Calculated properties

The (110) surface of Pb3P2S8 (P2_13, #198) (S-terminated, with half a layer of Pb2S4, S, P, S, Pb, Pb and S beneath, from the bulk band edges) was studied in r2SCAN+rVV10, where its electron affinity equals 3.6 eV. The (100) surface of rock-salt YSb (Fm-3m, #225) (YSb-terminated, with YSb beneath) was studied in r2SCAN+rVV10, where its work function equals 4.1 eV. Within HSE06, the (01-12) surface of MnGe(BO3)2 (R-3, #148) (B-terminated, with O beneath, from the bulk band edges) is found to have an electron affinity of 2.8 eV. Within r2SCAN+rVV10, C4H10CuIN2 (C2/m, #12) is found to have an exfoliation energy of 21.9 meV/Å², an exfoliation energy of 44 meV/atom, a layer ionisation energy of 3.83 eV and a layer electron affinity of 1.61 eV.